DFT results

scrutinyite-type SnO2, (100) plane strained biaxially by -3% by SOGGA -> electron effective mass 0.18 m₀; vs experimental value: unstrained SnO2 (P42/mnm): electron mass 0.3 m_e (density-of-states)